{"compound": "β-InSe", "system": "under biaxial strain of -1% in the (0001) plane", "method": "r2SCAN+D3(BJ)", "lowest optical phonon at the zone centre (negative if imaginary) [cm⁻¹]": 17.17}
{"compound": "CSe2", "space_group": "P42/mnm", "system": "at 0.5 GPa", "method": "rVV10", "lowest optical phonon at the zone centre (negative if imaginary) [cm⁻¹]": 37.24}
{"compound": "NiPt4Ag3", "space_group": "#156", "method": "MACE-MPA-0 (machine-learned potential)", "lowest optical phonon at the zone centre (negative if imaginary) [cm⁻¹]": 18.30}
{"compound": "C2H2N6O4", "space_group": "#14", "system": "at a pressure of 2 GPa", "method": "rVV10", "lowest optical phonon at the zone centre (negative if imaginary) [cm⁻¹]": 46.33}
{"compound": "Ta3CrW2C3", "space_group": "#156", "method": "PBEsol", "lowest optical phonon at the zone centre (negative if imaginary) [cm⁻¹]": 57.40}
{"compound": "B5P2As2Sb", "space_group": "R3m", "method": "PET-OMAD-S (machine-learned potential)", "lowest optical phonon at the zone centre (negative if imaginary) [cm⁻¹]": 75.37}
{"compound": "FeAl6Ge2", "space_group": "P-62m", "method": "PBEsol", "lowest optical phonon at the zone centre (negative if imaginary) [cm⁻¹]": 92.00}
{"compound": "CeMnNiGe2", "space_group": "#119", "method": "MACE-MPA-0 (machine-learned potential)", "lowest optical phonon at the zone centre (negative if imaginary) [cm⁻¹]": 88.96}
{"compound": "Ti4Mg3", "space_group": "#139", "method": "EAM (force field)", "lowest optical phonon at the zone centre (negative if imaginary) [cm⁻¹]": 61.83}
{"compound": "CaGeSe2", "space_group": "#227", "method": "PBEsol", "lowest optical phonon at the zone centre (negative if imaginary) [cm⁻¹]": 61.93, "onset of strong absorption (10 per μm) [eV]": 2.303, "reflectance at 589 nm [%]": 38.58, "refractive index at 589 nm": 4.250, "extinction coefficient at 589 nm": 0.339, "refractive index at 193 nm": 0.549}
{"compound": "Rh5GaP", "space_group": "#123", "method": "MACE-MPA-0 (machine-learned potential)", "lowest optical phonon at the zone centre (negative if imaginary) [cm⁻¹]": 80.70}
{"compound": "W2MoSi2", "space_group": "P4/mbm", "method": "PBEsol", "lowest optical phonon at the zone centre (negative if imaginary) [cm⁻¹]": 59.98}